First-principles data

TiHfPb₂O₆ (space group No. 99), (001) biaxial strain, ε = +0.8% by PBE (remark: doubtful) → electron effective mass 0.87 electron masses
ordered W₀.₇₅Mo₀.₂₅Se₂ (space group No. 44), uniaxially strained by +3% along [001] by rev-vdW-DF2 (remark: doubtful) → electron effective mass 0.81 electron masses
SnSi₅C₆ (space group No. 156), (0001) biaxial strain, ε = +1.2% by GFN1-xTB (tight binding) → electron effective mass 0.81 electron masses
NbTaNa₂O₆ (space group No. 148) by LDA (remark: doubtful) → electron effective mass 0.47 electron masses
MoSnS₄ (space group No. 187) by r2SCAN+D3(BJ) (remark: doubtful: the gap is so narrow that the bands may be inverted) → electron effective mass 0.55 electron masses
Ge₂ZrHfO₆ (space group No. 38), with the lattice vectors of Ge₂ZrTiO₆ by PBE → electron effective mass 0.56 electron masses
AlIn₃P₃As (space group No. 160) by PBE → electron effective mass 0.07 electron masses
octalithium plumbate (space group No. 148), +1.6% strain along [0001], no Poisson relaxation by PBEsol → electron effective mass 0.64 electron masses
InAl3N4 (space group Cm), +1% uniaxial strain along [001] by mBJ → electron effective mass 0.30 electron masses
ScTaO4 (space group P21/c), -3.6% biaxial strain in the (001) plane, other dimensions held by PBE (remark: doubtful) → electron effective mass 1.52 electron masses
ordered WS₁.₅Se₀.₅ (space group No. 8) by GFN1-xTB (tight binding) (remark: doubtful) → electron effective mass 0.72 electron masses
Li₂HOCl (space group No. 62), (001) biaxial strain, ε = +1.2% by PBEsol → electron effective mass 0.56 electron masses
BiSb₃Te₆, 2D slab, biaxial strain ε_∥ = +1.5% by PBE+D3(BJ) → electron effective mass 0.09 electron masses
SnSiO4 (space group P2), +1.5% uniaxial strain along [010] by PBE → electron effective mass 0.52 electron masses
Al5GaN6 (space group P4/mmm) by PBEsol → electron effective mass 0.50 electron masses
MoW₃S₂Se₆ (space group No. 156), uniaxially strained by +2.4% along [112̄0] by rev-vdW-DF2 (remark: doubtful) → electron effective mass 0.58 electron masses
Al₃GaAsSb₃ (space group No. 8), ε_biax = +2% in the (100) plane, all other strains zero by PBE+D3(BJ) (remark: doubtful: the gap is so narrow that the bands may be inverted) → electron effective mass 0.04 electron masses
cubic double perovskite BYNO, +1.5% strain along [111], no Poisson relaxation by PBE (remark: doubtful) → electron effective mass 0.70 electron masses
ZrHfSi₂O₈ (space group No. 119), (110) biaxial strain, ε = -1% by PBE → electron effective mass 1.94 electron masses
GaAlB2N4 (space group Amm2), +2% uniaxial strain along [100] by LDA (remark: doubtful) → electron effective mass 0.66 electron masses
Ti2N2ClBr (space group Pmm2) by PBEsol+U (remark: doubtful) → electron effective mass 0.46 electron masses
cubic strontium zirconate (space group No. 221), (111) biaxial strain, ε = +1% by TPSS → electron effective mass 0.50 electron masses
AlGa₃P₂As₂ (space group No. 160) by TPSS → electron effective mass 0.09 electron masses
ordered W₀.₅Mo₀.₅Te₂ (space group No. 187), (0001) biaxial strain, ε = -1.5% by LDA → electron effective mass 0.42 electron masses